crystal & space group & functional & result \\
\hline
RuSrO₄ & No. 88 & r2SCAN+U & modulus of rigidity 27 GPa; Young's modulus of elasticity 72 GPa \\
HfNF & P21/c & DFT-r2SCAN & r2SCAN-BTE κl ∥ a at 300 K 3.56 W/(m K); phonon thermal conductivity along b at 300 K from r²SCAN Boltzmann transport calculations 6.52 W/(m K); lattice contribution to the c-axis thermal conductivity at 300 K from Boltzmann transport theory at the r2SCAN level 8.09 W/(m K); phonon mean free path at 50% cumulative lattice thermal conductivity at 300 K (BTE, r2SCAN) 7.8 nm; directionally averaged lattice thermal conductivity κl at 300 K for a monoisotopic composition (Peierls–Boltzmann equation, r2SCAN) 6.10 W/(m K); four-phonon contribution to the total scattering rate of heat-carrying phonons at 300 K (BTE, r2SCAN) 9.1 % \\